Calculated properties

HSE06 on r2SCAN geometries gives an O atom (neighbours In at 2.09 Å (which has 5 O), In at 2.20 Å (6 O), In at 2.36 Å (5 O), In at 2.50 Å (6 O); 3.47 Å from the defect) at an O vacancy holding one H (charge 0; as H on metal; the missing O was bonded to 1 In, 1 Ga and 2 Zn; nearest metals Zn at 1.7 Å, In at 2.1 Å, Ga at 2.3 Å, Zn at 2.4 Å and In at 3.4 Å) in amorphous InGaZnO4 cooled from the melt at 270 K/ps (remark: a learned potential made the glass; it may ionize in a larger cell; this form is never the stable one in HSE06) a net s spin on the atom (in its PAW sphere) of 0.006 electrons and a net p spin on the atom (in its PAW sphere) of 0.041 electrons.